When Ag on the Zn site in CaZnO2 in P3121 (1 in 9) is calculated with PBEsol, the total magnetic moment per cell is 1 μB and the maximum local spin moment is 0.246 μB.
When Sn substituting for Bi in a sheet of SiBiTe3 (16.7% Sn) is calculated with PBEsol (remark: doubtful), the total magnetic moment per cell is 0.500 μB and the maximum local spin moment is 0.076 μB.
We ran r2SCAN on As on the Te site (site 1 of 4) in Cd7Se3Te4 in R3m (1 in 12) (remark: doubtful) and found that its total magnetic moment per cell is 0.486 μB and its maximum local spin moment is 0.082 μB.
When neutral In on the Gd site in perovskite gadolinium indate (40-atom cell) is calculated with PBEsol, the total magnetic moment per cell is 49 μB and the maximum local spin moment is 6.861 μB.
We ran PBEsol on S on the I site (site 4 of 4) in CsFeI4 (cesium tetraiodoferrate(III)) in P21/c (1 in 16) (remark: not the ground state) and found that its total magnetic moment per cell is 19 μB and its maximum local spin moment is 3.546 μB.
When Si on the B site in a sheet of BSe (boron monoselenide) (1 in 32) is calculated with PBEsol, the total magnetic moment per cell is 1 μB and the maximum local spin moment is 0.043 μB.
We ran r²SCAN+rVV10 on a neutral O vacancy defect in TiMn2O6 in P-31m (27-atom cell) (remark: not the ground state) and found that its total magnetic moment per cell is 20 μB and its maximum local spin moment is 3.236 μB.
We ran r2SCAN on a neutral Rh-on-V antisite in Mg2VRh5B2 in P4/mbm (40-atom cell) (remark: doubtful) and found that its total magnetic moment per cell is 1.381 μB.
When Pd on the In site in InP (indium phosphide) (1 in 16) is calculated with LDA (remark: doubtful: the moment doesn't fit the electron count, so bands are partly filled on this k-mesh), the total magnetic moment per cell is 1.338 μB and the maximum local spin moment is 0.331 μB.
We ran PBEsol on Bi on the S site (next to 3 Cd and 1 Mg) in Mg2Cd3HgS6 in Cm (1 in 18) and found that its total magnetic moment per cell is 1 μB and its maximum local spin moment is 0.263 μB.
We ran r2SCAN on Au on the Cu site in α-CuI2O6 (1 in 4) and found that its total magnetic moment per cell is 2 μB and its maximum local spin moment is 0.702 μB.
We ran PBEsol on Na on the Al site in chalcopyrite silver aluminum selenide (25% Na) (remark: doubtful) and found that its total magnetic moment per cell is 0.467 μB and its maximum local spin moment is 0.063 μB.